1. trigonal PbSi5Ge6 in P3m1, point defect Bi(Ge) (site 2 of 6), 1 in 18: DFT-r2SCAN density of states within about 0.4 eV of the Fermi energy 0.243 states/eV per atom
2. monoclinic Co3Ni4Cu in P2/m: DFT-r2SCAN density of states within about 0.4 eV of the Fermi energy 0.970 states/eV per atom, spin polarization near EF -74.72 %, largest on-site spin moment 1.977 μ_B
3. hexagonal Ni2Sn in P63/mmc, point defect Fe(Ni) (11-fold site), 1 in 24: DFT-r2SCAN density of states within about 0.4 eV of the Fermi energy 0.594 states/eV per atom, spin polarization near EF -5.49 %, net spin magnetisation per cell 2.518 μ_B, largest on-site spin moment 2.452 μ_B
4. tetragonal La2Ir4Sn3Ge in P-4m2: r2SCAN+SOC density of states within about 0.4 eV of the Fermi energy 0.512 states/eV per atom
5. Ta7NbN4 in P3m1, O substituting for N (site 4 of 4), 1 in 16: DFT-r2SCAN density of states within about 0.4 eV of the Fermi energy 0.427 states/eV per atom
6. orthorhombic Sc5Ga2Si in Fmmm, neutral point defect Ga(Sc) (14-fold site), 32-atom cell: r2SCAN+SOC density of states within about 0.4 eV of the Fermi energy 0.890 states/eV per atom
7. cubic K2ZrTaO6 in Fm-3m, neutral point defect N(i), 30-atom cell: r2SCAN+SOC density of states within about 0.4 eV of the Fermi energy 0.086 states/eV per atom
8. monoclinic Pt2Te3 in C2/m, point defect Mg(Pt) (next to 3 Pt and 3 Te), 1 in 12: r2SCAN+rVV10 density of states within about 0.4 eV of the Fermi energy 0.343 states/eV per atom